First-principles data

| formula | symmetry | case | lab value | theory | remark | result |
|---|---|---|---|---|---|---|
| triclinic Fe7AlB6 | P-1, triclinic | - | - | r2SCAN | - | formation energy per atom -0.28 eV per atom |
| monoclinic Li8Sr3Ca3CuP3N12 | P2_1, monoclinic | - | - | HSE06 | - | formation energy per atom -0.85 eV per atom |
| Zn8In2O11 | Immm | - | - | DD-r²SCANH with spin-orbit coupling | - | smallest vertical gap relative to the band gap Eg, both from DD-r2SCANH 0.09 eV |
| lanthanum hafnate pyrochlore | - | - | - | HSEsol | - | cell volume per atom 13.8 Å³ per atom |
| rhombohedral LaHf2NbN4 | R-3m, rhombohedral | - | - | PBEsol | - | formation energy per atom -1.62 eV per atom |
| triclinic Li4Mg3Zn9In4S20 | P1, triclinic | - | - | r²SCAN+rVV10 | - | net spin moment 0.00 μB/atom |
| rhombohedral Ca7Mg2Sb2Te6 | R-3m, rhombohedral | - | - | r²SCAN+rVV10 | - | net spin moment 0.00 μB/atom |
| trigonal La2O2(CN2) (lanthanum dioxymonocyanamide) | P-3m1, trigonal | - | - | HSE06 | - | theoretical minimum direct band gap 5.09 eV |
| CsRbWMo2Tc3Sb3Se3 | P21/m | - | - | HSE06 | - | theoretical VBM–CBM gap 0.46 eV |
| K3BiO | P21/m | interstitial H | - | the study of a defect (r²SCAN+rVV10, against HSE06's band edges) | - | ΔHf of the defect at EF = E_VBM + Eg/2 in its most favorable growth limit 1.02 eV |
| orthorhombic ZnInO(BO3) | Pnma, orthorhombic | start: r²SCAN | - | GW (G₀W₀@r²SCAN) | - | theoretical VBM–CBM gap 4.49 eV |
| orthorhombic lithium gallium selenide | - | - | - | an optimally tuned hybrid (PBE-based) | - | tuned percentage of short-range HF exchange 36.8 %; spatial spread of the Wannier orbital on which the hybrid functional is tuned 2.22 Å² |
| monoclinic Sr5Bi2S8 | C2/m, monoclinic | - | - | HSE06+D3 | - | formation energy per atom -1.76 eV per atom |
| rhombohedral Sc6Ti20WC26 | R-3m, rhombohedral | - | - | r2SCAN | - | net spin moment 0.00 μB/atom |
| tetragonal BiTh2TaO8 | I-42m, tetragonal | - | - | HSE06 | - | theoretical VBM–CBM gap 4.39 eV |
| tetragonal Ba2Cu3O6 | P42_12, tetragonal | - | - | r2SCAN | - | mass density 5.51 g cm⁻³; formation energy ΔEcp relative to the most competing phases 38 meV/atom; cohesive energy per atom 4.55 eV per atom |
| Cu4TaW3O16 | P1 | - | - | r2SCAN | the magnetic order is undecided | net spin moment 0.04 μB/atom |
| hexagonal Zn2Mo3O8 | P6_3mc, hexagonal | - | band gap = 1.9 eV | HSE06 | - | theoretical VBM–CBM gap 2.93 eV |
| cubic Mn2HfAl | Fm-3m, cubic | - | - | r2SCAN | - | cell volume per atom 15.5 Å³ per atom |
| triclinic AgAl2F7(100) slab | P-1, triclinic | - | - | r2SCAN | - | E_surf 0.56 J/m2 |
| orthorhombic Zn4AlAsS4 | Cmc2_1, orthorhombic | - | - | r2SCAN | - | net spin moment 0.00 μB/atom |
| Cs3Li2AlAs2Te | Cmme | - | - | HSE06 | - | theoretical minimum direct band gap 2.33 eV; bandgap calculated with spin–orbit coupling (SOC) 2.12 eV |
| Ni4Pt2In2N | P4/mmm | (001) surface, no spin | - | r2SCAN | - | E_surf 1.26 J/m2 |
| tetragonal CsBaTa2O6F | P4/mmm, tetragonal | - | - | r2SCAN | - | cell volume per atom 16.3 Å³ per atom |